Calculated properties

At the r2SCAN+rVV10 level, the etch step (*N)3Si(NH2) + HF(g) → (*N)2SiF(NH2) + *NH (HF breaking the Si-N back bond) on β-Si3N4(10-10) with 4.5 NH2 and 4.5 NH per nm² (1.32 nm² cell) (remark: this method missed its lab check on barriers; a higher saddle may lie on the way) shows an activation barrier (from the adsorbed state) of 1.70 eV, a transition-state energy (relative to the separated reactants) of 0.83 eV and a reverse barrier of 1.42 eV.
According to DFT-HSE06, Ge on Al's site next to Zr on Al's site in alpha-Al2O3 (R-3c) (charge -1, spin 1/2, about C3 symmetry, nucleus: O with 2 Al at 1.78 to 1.79 Å and 1 Zr at 2.02 Å, 2.63 Å from the atom with the most spin, mean of 3 alike) has a principal ¹⁷O hyperfine value (smallest in size) of 3.07 MHz, a principal ¹⁷O hyperfine value (middle in size) of 3.36 MHz, a principal ¹⁷O hyperfine value (largest in size) of -4.55 MHz and a core-polarization part of the isotropic ¹⁷O hyperfine coupling of 1.44 MHz.
According to rev-vdW-DF2, an ordered monolayer of the carboxylic acid C12H24O3 (R-COOH → RCOO* + ½ H2, R = 11-hydroxyundecyl) on clean Al(111) single-crystal surface (4.84 molecules per nm², 1 per cell) (remark: this kind of calculation missed its lab check) has a monolayer thickness (from the uncoated surface's top atom to the molecules', not counting H) of 15.0 Å.
At the HSE06 on r2SCAN geometries level, an O atom (bonded to 2 In and 1 Ga; 2.83 Å from the defect) at an O vacancy with one H 3.9 Å away (charge -1; as H on metal; the missing O was bonded to 1 In, 2 Ga and 1 Zn; the metals nearest to the vacant site are Zn at 1.5 Å, Ga at 1.8 Å, Ga at 2.1 Å, Zn at 2.6 Å and In at 3.6 Å) in a-InGaZnO (In:Ga:Zn = 2:3:1) (remark: such values missed their lab check; a learned potential made the glass; metals trap two of the electrons, and in HSE06 such forms are almost never as stable as charge +1) shows a quadrupole coupling C_Q of ¹⁷O of 5.87 MHz.
According to CCSD(T)//ωB97X-D3(BJ), the gas-phase addition CrO2Cl2 + BCl3 → CrO(BCl2O)Cl3 (remark: not checked against measurements; part of the path wasn't followed, so the barrier may be higher; its basis overbinds saddles with such heavy atoms, so the barrier is probably too low) has a transition-state enthalpy at 298 K (relative to the separated reactants, singlet path, step 2 of 2) of 65.8 kJ/mol.
At the RPBE at r2SCAN's lattice level, a Ti_Al-H_i pair in 2H-AlN (charge -1, Cs symmetry, local vibrational mode: the 3rd highest of 3) shows a harmonic wavenumber of 1204 cm-1.
According to r2SCAN+rVV10, one triplet O2 molecule in vitreous SnO2 (at one cell's lowest site, centred 2.3 Å from the nearest atom of the undisturbed glass, closest contact O to O 2.39 Å) (remark: not checked against measurements; a learned potential made the glass; the search can miss sites where the gas takes an electron or reacts) has a solution energy (from the free gas, negative if bound) of 0.62 eV and a zero-point correction to the solution energy of 0.05 eV.
At the r2SCAN with semicore states level, an O atom (bonded to 4 In at 2.08 to 2.36 Å) in amorphous In-Ga oxide (In:Ga = 3:1) (defect-free, quenched sample 6) (remark: such values missed their lab check; a learned potential made the glass) shows a quadrupole coupling C_Q of ¹⁷O of 1.50 MHz.
According to DFT-HSE06, a Mn_Ga-F_i pair in wurtzite GaN (charge +1, spin 1, about Cs symmetry) (remark: may be spin-contaminated) has a net spin on all the F atoms of -0.01 electrons, a net spin on all the Ga atoms of 0.09 electrons, a net spin on all the Mn atoms of 2.76 electrons and a net spin on all the N atoms of -0.84 electrons.
At the DFT-HSE06 level, the point defect Hg_Si in alpha-quartz SiO2 (charge +1, spin 3/2, about C1 symmetry, nucleus: Si with 4 O at 1.60 to 1.67 Å, 1.67 Å from the atom with the most spin) (remark: a lower, rearranged state exists; the ground state is unsure; the isotropic part lacks core polarization) shows an isotropic ²⁹Si hyperfine coupling a of 11.1 MHz and an axial ²⁹Si hyperfine coupling b (A∥ = a + 2b) of -0.33 MHz.
According to optB86b-vdW, a parallel bilayer of GaSe-type AlS on HfS2 sliding from AbC AbbA to AbC BccB stacking (sites lettered from the bottom, anions in capitals, strained to a common lattice) (remark: not checked against measurements; this method probably binds layers somewhat too strongly) has an interlayer binding energy (in AbC AbbA stacking) of 21.09 meV/Å², a sliding barrier (out of AbC AbbA stacking) of 20.18 meV per unit cell, a sliding barrier per area (out of AbC AbbA stacking) of 1.812 meV/Å² and a sliding barrier (out of AbC BccB stacking) of 6.45 meV per unit cell.
At the RPBE//rev-vdW-DF2 level, the dissociation of Ta(CH3O)5(NH2)* into Ta(CH3O)5(NH)* and H* on N-terminated ε-TaN(10-11) shows an activation barrier from the adsorbed reactant of 1.23 eV.
According to PBEsol on HSE06 geometries, a Si_C-O_i pair in 4H-SiC (P63mc, hexagonal) (4H polytype, charge -1, spin 1/2, on the hexagonal site of C, about Cs symmetry, nucleus: C with 4 Si at 1.86 to 1.89 Å, 3.28 Å from the atom with the most spin) (remark: this charge is never the stable one) has an isotropic ¹³C hyperfine coupling a of 21.9 MHz, an axial ¹³C hyperfine coupling b (A∥ = a + 2b) of 4.10 MHz and a net spin on the atom (in its Voronoi cell) of 0.043 electrons.
According to PBEsol on r2SCAN geometries, the point defect Rh_Mo in Mo2C (Pbcn, orthorhombic) (rich limits set by the pure elements or spontaneous vacancies, ignoring other compounds) (remark: not checked against measurements) has a solution energy (Mo-rich, Rh from bulk Rh) of 0.99 eV and a solution energy (C-rich, Rh from bulk Rh) of 0.68 eV.
At the RPBE//rev-vdW-DF2 level, Al(CH3)2Cl2 adsorbed on Al/Cu-terminated θ-CuAl2(101) (remark: the same calculation in rev-vdW-DF2 missed its lab check) shows a formation energy (against Al(s), CH4(g), HCl(g) and H2(g)) of -1.17 eV.
According to HSE06 + transition-state theory with a kT/h prefactor, an In dangling bond with two P and one O back bonds near the interface between Al2O3 and In-terminated InP(001) (0.5 Å into the InP from interface 1, the upper cation-terminated (001) face of InP against Al2O3, total charge -1, reaction: In-H + H in a bond of the channel → bare In + H2) (remark: one path at one site in one model; the bonds that change differ from those named; not checked against measurements) has a log10 of the zero-point-corrected forward rate per second (at 125 °C) of 2.3, a log10 of the zero-point-corrected forward rate per second (at 400 °C) of 6.9, a log10 of the zero-point-corrected reverse rate per second (at 125 °C) of -3.6 and a log10 of the zero-point-corrected reverse rate per second (at 400 °C) of 3.4.